Simulation summary

With optB88-vdW//rev-vdW-DF2, we obtain for the reaction Mo((CH3)3CNH)(NH)* → Mo((CH3)3CNH)N* + H* on Mo/N-terminated β-Mo2N(001) (remark: this method puts whole depositions too far uphill) a ΔrE for separately adsorbed species of 0.23 eV. With ωB97M-V without VV10//ωB97X-D3(BJ), we obtain for gaseous SiCl2(NMe2)2 (name: dichlorobis(dimethylamino)silane) (remark: not checked against measurements) a static isotropic electronic polarizability α_iso of 17.5 Å^3. Calculations on the reaction O-SiH2(NHtBu)* → O-SiH2(NH2)* + Me2C=CH2 (alkene elimination; following O-H* + SiH2(NHtBu)2 → O-SiH2(NHtBu)* + tBuNH2; the grafted Si is bonded to one O of the surface) on α-cristobalite SiO2(101) with 4.9 single Si-OH groups per nm² (1.63 nm² simulation cell) with r2SCAN+rVV10 yield a bond distance of the new O-H bond in the product state of 1.00 angstrom and a bond distance of the new N-H bond in the product state of 1.02 angstrom. With r2SCAN+rVV10//rev-vdW-DF2, we obtain for CuH adsorbed on Al-terminated θ-CuAl2(001) (remark: the same calculation in rev-vdW-DF2 missed its lab check) a ΔEf vs. Cu(s) and H2(g) of 0.16 eV.